Task: estimate the Stillinger-Weber (force field) result for rhombohedral ordered Cd0.2Zn0.8S in R3m (-2.4% (0001) biaxial strain).
Answer: volume per atom 20 Å3/atom

Q: What does EAM (force field) give for orthorhombic FeNiPdPt in Pmmm (+2% (001) biaxial strain)?
A: The strain energy is 4.852 meV/atom and the mean in-plane stress σ_∥ (positive = tensile) is 2.857 GPa.

Q: What does MACE-MPA-0 (machine-learned potential) give for monoclinic ordered MgS0.25Se0.75 in Cc?
A: The enthalpy of formation is -1.3 eV per atom.

Q: What does DFT-PBE give for Hf2Ti2C3N in R3m (+1.6% uniaxial strain along [1-100])?
A: The volume per atom is 11 Å3/atom.

Q: What does DFT-PBE give for rhombohedral Mg6O7Zn in R-3m (+2.4% (0001) biaxial strain)?
A: The perpendicular strain ε_⊥ along the (0001) normal is -0.965 %.

Q: What does PBE+U give for Na3Sr2VO6 in Fddd?
A: The volume per atom is 14 Å3/atom.

Q: What does GW (G0W0 from PBE) give for hexagonal ordered W0.5Mo0.5Te2 in P-6m2?
A: The calculated min. direct gap is 1.198 eV.

Task: estimate the PET-OMat-S (machine-learned potential) result for monoclinic CoNiPt2Si4 in Pm.
Answer: softest optical mode frequency at q = 0 (negative if unstable) 94.49 cm^-1